{"compound": "Cs2La2US6", "space_group": "C2/m", "method": "r2SCAN+rVV10", "electrons per atom (filled shells, Cs 5p)": 6.0, "band centre from the valence band top (filled shells, Cs 5p) [eV]": -8.87, "electrons per atom (filled shells, La 5d)": 1.7, "electrons per atom (filled shells, La 4f)": 0.2, "band centre from the valence band top (filled shells, La 4f) [eV]": -2.03, "electrons per atom (filled shells, U 6d)": 2.3}
{"compound": "Zr3InN", "space_group": "Cmcm", "method": "DFT-r2SCAN", "electrons per atom (filled shells, Zr 4d)": 2.8, "band centre from the Fermi level (filled shells, Zr 4d) [eV]": -2.04, "electrons per atom (filled shells, In 5s)": 1.1, "band centre from the Fermi level (filled shells, In 5s) [eV]": -6.07, "electrons per atom (filled shells, In 5p)": 2.5, "band centre from the Fermi level (filled shells, In 5p) [eV]": -2.13}
{"compound": "Ba2CuMgFe2F14", "space_group": "C2/c", "method": "r2SCAN+U", "electrons per atom (filled shells, Ba 5p)": 6.0, "band centre from the valence band top (filled shells, Ba 5p) [eV]": -9.41, "electrons per atom (filled shells, Cu 3d)": 9.1, "band centre from the valence band top (filled shells, Cu 3d) [eV]": -2.54, "electrons per atom (filled shells, Fe 3d)": 5.5, "band centre from the valence band top (filled shells, Fe 3d) [eV]": -5.53}
{"compound": "SnSbSe3", "space_group": "P2_1/m", "method": "r2SCAN+rVV10", "electrons per atom (filled shells, Se 4p)": 4.4, "band centre from the Fermi level (filled shells, Se 4p) [eV]": -3.16}
{"compound": "C20H34N2NiO10", "space_group": "P-1", "method": "r2SCAN+rVV10", "electrons per atom (filled shells, N 2p)": 3.5, "band centre from the valence band top (filled shells, N 2p) [eV]": -5.38, "electrons per atom (filled shells, H 1s)": 0.6, "band centre from the valence band top (filled shells, H 1s) [eV]": -6.13, "electrons per atom (filled shells, Ni 3d)": 8.3, "band centre from the valence band top (filled shells, Ni 3d) [eV]": -1.59}
{"compound": "Ca2IrZn3", "space_group": "P6_3/mmc", "method": "DFT-r2SCAN", "electrons per atom (filled shells, Ir 5d)": 8.7, "band centre from the Fermi level (filled shells, Ir 5d) [eV]": -2.21, "electrons per atom (filled shells, Zn 3d)": 10, "band centre from the Fermi level (filled shells, Zn 3d) [eV]": -7.30}
{"compound": "Ni2AuSn2Sb2", "space_group": "R-3m", "method": "DFT-r2SCAN", "electrons per atom (filled shells, Sn 5p)": 2.6, "band centre from the Fermi level (filled shells, Sn 5p) [eV]": -3.75, "electrons per atom (filled shells, Sb 5s)": 1.7, "band centre from the Fermi level (filled shells, Sb 5s) [eV]": -9.91, "electrons per atom (filled shells, Sb 5p)": 3.3, "band centre from the Fermi level (filled shells, Sb 5p) [eV]": -4.21}
{"compound": "CrNi9Sb2", "space_group": "P4/mmm", "method": "DFT-r2SCAN", "electrons per atom (filled shells, Cr 3d)": 5.0, "band centre from the Fermi level (filled shells, Cr 3d) [eV]": -2.33, "electrons per atom (filled shells, Ni 3d)": 8.9, "band centre from the Fermi level (filled shells, Ni 3d) [eV]": -2.02, "electrons per atom (filled shells, Sb 5s)": 1.6, "band centre from the Fermi level (filled shells, Sb 5s) [eV]": -11.05}